Computed values

Compound	Symmetry	System	Theory	Remark	Result
gas-phase reaction RuH2(PF3)4 → RuH2(PF3)3 + PF3	-	-	a collision-limit estimate on r²SCAN-D4//PBE0-D3(BJ)	not checked against measurements	log10 k∞ (s⁻¹), upper bound, 200 °C -2.5; log10 k∞ (s⁻¹), upper bound, 300 °C 1.2; log10 k∞ (s⁻¹), upper bound, 400 °C 3.9
amorphous InGaZnO₄ generated with a cooling rate of 270 K/ps	-	O atom (bonded to 3 In at 2.07 to 2.10 Å), defect-free, melt-quenched sample 5	LAK on r²SCAN geometries	such values missed their lab check; a learned potential made the glass	oxygen-17 quadrupolar coupling C_Q 4.45 MHz
the gas-phase dissociative ionization e⁻ + SiH(NH2)3 → SiH(NH2)2 + NH2⁺ + 2 e⁻	-	-	CCSD(T)//ωB97X-D3(BJ)	not checked against measurements	thermochemical onset at 0 K 15.88 eV
Si(100)-(2×1), with one H on each dimer atom	-	reaction Si-H* + MoCl5 → Si-MoCl4* + HCl, 1.18 nm² cell	HSE06-D3(BJ)//r²SCAN+rVV10	not checked against measurements	ΔE_rxn (separated reactants → adsorbed products) -0.99 eV; reaction energy from the separated reactants to the separated products -0.71 eV; desorption energy of the gaseous by-product 0.28 eV
yttrium aluminum nitride (YAl₃N₄)	Cm	As(Al) center, ordered-alloy cell, site 2a, N coordination number 4, mean interatomic distance to these N atoms 1.96 Å	r²SCAN with HSE06 band edges	-	E_ZPL (electron capture, initial charge +1) 2.10 eV; structural relaxation energy after a defect of charge +1 captures an electron 0.92 eV; avg. phonon energy (e⁻ capture at q = +1) 59 meV; lower bound on the Huang–Rhys factor S for electron capture in charge state +1 15.7; classical electron capture barrier for charge state +1 0.37 eV; full width at half maximum of the emission band at 300 K for electron capture at charge +1 0.61 eV
the reaction C2H6* → 2 CH3* on Si-terminated MnP-type RhSi(011) (axes b < a < c)	-	-	optB88-vdW//rev-vdW-DF2	the same calculation in rev-vdW-DF2 missed its lab check	activation barrier relative to the adsorbed reactant 2.26 eV; apparent activation barrier, referenced to the gas-phase reactant 1.93 eV
gas-phase oxidative addition Rh(acac) + N2H4 → Rh(acac)(NH2)2	-	acac: acetylacetonate	transition-state theory with Eckart tunneling on ωB97M-V//ωB97X-D3(BJ)	this method missed its lab check on rates; a ground state's spin is unsure; may be far slower at low pressure	base-10 logarithm of the limiting high-pressure rate constant k∞ in cm³ molecule⁻¹ s⁻¹ at 100 °C -17.5; base-10 logarithm of the limiting high-pressure rate constant k∞ in cm³ molecule⁻¹ s⁻¹ at 200 °C -16.9; base-10 logarithm of the limiting high-pressure rate constant k∞ in cm³ molecule⁻¹ s⁻¹ at 300 °C -16.4; base-10 logarithm of the limiting high-pressure rate constant k∞ in cm³ molecule⁻¹ s⁻¹ at 400 °C -16.0
amorphous In-Zn mixed oxide with a molar In-to-Zn ratio of 1:1	-	In atom (bonded to 5 O; to 4 O without the defect; 2.88 Å from the defect) at interstitial H (charge -1; as a hydroxyl; nearest metals In at 2.6 Å, Zn at 2.6 Å, In at 2.6 Å, Zn at 2.7 Å and In at 2.9 Å)	r2SCAN	such values missed their lab check, which had only other elements; a learned potential made the glass; it may ionize in a larger cell; metals trap two of the electrons, and in HSE06 such forms are almost never as stable as charge +1	¹¹⁵In NQCC (C_Q) 272 MHz; ηQ 0.70
Ge	-	Pᵢ center, N_defect = 1e20 cm^-3, charge state +1, free-carrier scattering omitted	HSE06 (partly with r²SCAN force constants) + T-matrix and Boltzmann transport	the same calculation in r2SCAN missed its lab check on dopants that give free carriers; from a small supercell, whose images affect the defect strongly	average rate of phonon scattering by defects at 0.5 THz 1.0 ns⁻¹; average rate of phonon scattering by defects at 1 THz 94 ns⁻¹; average rate of phonon scattering by defects at 1.5 THz 66 ns⁻¹; average rate of phonon scattering by defects at 2 THz 90 ns⁻¹; average rate of phonon scattering by defects at 3 THz 73 ns⁻¹; average rate of phonon scattering by defects at 4 THz 62 ns⁻¹
gaseous CrO2H(OiPr)	-	name: hydrido(isopropoxo)dioxochromium	B2GP-PLYP-D3(BJ)//ωB97X-D3(BJ)	not checked against measurements; the double hybrid and the other functionals disagree; spin-contaminated	adiabatic ionization potential with rearrangement of the cation 9.70 eV; AEA 1.44 eV; anion VDE 1.67 eV
a single Ru adatom on Ta(110) with Sn in a quarter of its top layer	-	-	transition-state theory on r²SCAN+rVV10	not checked against measurements; the added element's arrangement is assumed; the prefactor is assumed, and may be tenfold off	single-path rate of place exchange between adatom and surface atom at 25 °C 0.00028 s⁻¹; single-path rate of place exchange between adatom and surface atom at 100 °C 0.45 s⁻¹; single-path rate of place exchange between adatom and surface atom at 250 °C 2000 s⁻¹; single-path rate of place exchange between adatom and surface atom at 400 °C 210000 s⁻¹
W	Im3̄m	-	RPBE on rescaled r²SCAN geometries	not checked against measurements	area-normalized bulk ballistic conductance G_bal/A along [111] at 300 K 0.862 ×10¹⁵ S/m²
hydrogenated amorphous silicon nitride (SiN:H) with 20% H (modelled as Si44N62H26)	-	reaction Si-H + NH3 → Si-NH2 + H2 of one molecule with one Si-H bond, at one 1.48 Å bond picked as typical, with the attacked Si bonded to H at 1.48, N at 1.71, N at 1.75 and N at 1.75 Å, and the leaving H to 1 Si	transition-state theory on r²SCAN+rVV10	not checked against measurements; the glass is a bond-switching model; the highest of 2 saddles; rough, as the saddle's unstable mode wasn't resolved; no tunnelling or back reaction	log10(A/s⁻¹) at 25 °C (ZPE term included in A) 12.0; log10(k/s⁻¹) at 400 °C, with the molecule already next to the bond -3.0; base-10 logarithm of the per-bond reaction rate in s⁻¹ under equilibrium with the gas phase (p = 1 bar, T = 400 °C) -10.7; log10(A/s⁻¹) at 400 °C (ZPE term included in A) 11.8; log10(k/s⁻¹) at 900 °C, with the molecule already next to the bond 3.1; base-10 logarithm of the per-bond reaction rate in s⁻¹ under equilibrium with the gas phase (p = 1 bar, T = 900 °C) -4.5
an SnS-type monolayer of SnSe	-	at +4% strain along the armchair axis with the other axis held, relaxed from a polar start	r2SCAN	not checked against measurements	σ_2D along the armchair direction (tensile > 0) 0.50 N/m; 2D stress σ along the zigzag direction (σ > 0 for tension) 0.62 N/m
platinum silicide (PtSi)	Pnma	freestanding 1.08-nm-thick (010)-oriented thin film, thickness of 6 atomic planes	r2SCAN	-	optimized spacing between layers 1 and 2, counted from the top surface 1.682 Å; optimized spacing between layers 2 and 3, counted from the top surface 1.809 Å; optimized spacing between layers 3 and 4, counted from the top surface 1.797 Å
intermetallic Al₃Sc	Pm3̄m	free-standing wire, 1.3 nm across and running along [100],, wire stoichiometry Al₂₄Sc₈, 32 atoms in the 1D unit cell	PBEsol on rescaled r²SCAN geometries	not checked against measurements	energy ΔE above the bulk crystalline phase (T = 0 K) 0.560 eV atom⁻¹; effective surface energy γ_eff at 0 K (excess energy per nominal area) 1.73 J/m²
wurtzite-type Al₀.₇₅Sc₀.₂₅N with lanthanum substituted on 8.33% of the cation sites	-	(0001) film, εxx = εyy = 0%, single SQS cell (Al₃₂Sc₁₂La₄N₄₈)	LDA	the same calculation in r2SCAN+rVV10 missed its lab check	high-frequency dielectric constant perpendicular to the c axis 5.75; ion-clamped dielectric constant parallel to c 5.91
scission of the Si-N bond of SiF₃-NHSiH₃ (a Si3N4 model cluster) by HF₂⁻ in aqueous solution	-	3 additional explicit H₂O, etchant at 1 mol L⁻¹, associative reaction path	DLPNO-CCSD(T)/CBS//B3LYP-D4 plus ωB97M-V/SMD solvation	this method missed its lab check	G(product complex) − G(separated reactants) at 25 °C -76.5 kJ/mol
reaction AlH2(Me-amd)* → AlH(Me-amd)* + H* on Al-terminated θ-CuAl2(001)	-	Me-amd: N,N'-dimethylacetamidinate	rev-vdW-DF2	-	aluminum-hydrogen distance in the activated complex (bond being broken) 2.96 Å; imaginary frequency of the transition state (magnitude, rigid slab) 503 cm-1; Q_ads^TS (Bader, net) -1.80 e; E_ZPE(TS) − E_ZPE(IS) -0.06 eV
Ir(111) with one fcc-bound O atom per four top-layer Ir atoms (2×2 periodicity)	-	C atom (bonded to O and 2 C, and to O of the surface) of intact adsorbed hexafluoroacetylacetone (enol), surface coverage 0.98 nm⁻²	r²SCAN+rVV10	a bond of the surface opens	length of the C–O bond 1.49 Å; C–C bond length 1.55 Å; adsorbate–surface C–O bond length 1.33 Å; height h above the top non-H atom of the adsorbate-free slab 1.3 Å
sp²-hybridized amorphous BN	-	one NH3 molecule	rev-vdW-DF2 on r²SCAN+rVV10 geometries	not checked against measurements; the glass is a bond-switching model; for the intact gas, which may also react with the glass; in some cells a lower path may be missing, or the barrier is only a lower bound for its path, or one of the path's saddles is unconfirmed, so the barrier may be too low	gas permeation barrier, taken as the maximum insertion energy along the easiest path through the glass with respect to the free gas (median of 5 supercells) 2.34 eV
β-Si₃N₄	P6₃/m	nearest-neighbor V(N)–Ti(Si) pair, charge -3, spin 1, on the N site with 3 Si at a mean 1.74 Å, about Cs symmetry, nucleus: Si with 4 N at 1.65 to 1.76 Å, 3.31 Å from the atom with the most spin, mean of 2 alike	DD-PBE0 on HSE06 geometries	the ground state is unsure; the isotropic part lacks core polarization	isotropic part of the ²⁹Si hyperfine tensor -22.8 MHz; ²⁹Si anisotropic hyperfine parameter b (with A∥ = a + 2b) -1.03 MHz
gaseous n-Si4H10	-	name: tetrasilane	ωB97M-V//ωB97X-D3(BJ)	-	cation relaxation energy (E_relaxed − E_neutral geometry) -0.98 eV
amorphous SiO₂ with 4.1 × 10¹⁴ Si-CH₃ groups/cm²	-	etch step (*O)3Si(CH3) + H2O(g) → (*O)3Si(OH) + CH4(g) (H2O replacing CH3), Si center with bond distances of 1.62, 1.64 and 1.67 Å to O and 1.85 Å to C before reaction, 1.85 Å bond cleaved, 1.45 nm² simulation cell	transition-state theory on HSE06-D3(BJ)//r²SCAN+rVV10 with a ωB97M-V cluster correction	r2SCAN+rVV10 missed its lab check on barriers; may include the release of crowding strain; one patch of a glass that a learned potential made; one site of one small amorphous model	log10 reaction rate (s⁻¹ per free site, from gas, 1 Torr, 25 °C) -29.3; log10 reaction rate (s⁻¹ per free site, from gas, 1 Torr, 250 °C) -15.9; log10 reaction rate (s⁻¹ per free site, from gas, 1 Torr, 600 °C) -8.6; log₁₀ of the surface reaction rate constant k (s⁻¹) from the adsorbed state at 25 °C -24.9; log₁₀ of the surface reaction rate constant k (s⁻¹) from the adsorbed state at 250 °C -9.6; log₁₀ of the surface reaction rate constant k (s⁻¹) from the adsorbed state at 600 °C -1.4